Calculated properties

HSE gives orthorhombic ordered In0.25Al0.75Sb in Pmm2, orthorhombic a calculated band gap of 1.52 eV.
WC gives orthorhombic BaSrH2N2 in Amm2, orthorhombic (remark: doubtful: it includes the strain energy of another functional's geometry) an energy of mixing from SrHN and BaHN in the Cmcm structure of 23.88 meV/atom.
GGA-PBEsol predicts that triclinic GaAlSTeSe in P1, triclinic has an energy of formation of -0.61 eV per atom.
r2SCAN+D3(BJ)-ATM predicts that tetragonal Sn2SiGeO8 in I-4m2, tetragonal (remark: without LO-TO splitting) has a top optical phonon of 976 cm⁻¹.
PET-OMAD-S (machine-learned potential) gives rhombohedral Zr5C in R-3m, rhombohedral an energy of formation of -0.30 eV per atom.
HSE12 predicts that tetragonal Si4CGe3 in P-4m2, tetragonal has a volume of 18.0 Å³ per atom.
rev-vdW-DF2 predicts that monoclinic NbS2 in C2/m, monoclinic has a volume of 18.9 Å³ per atom.
GGA-PBEsol gives Sr2Ag in Pnnm (at 2 GPa) a lowest optical phonon at the zone centre (negative if imaginary) of 33.76 cm⁻¹.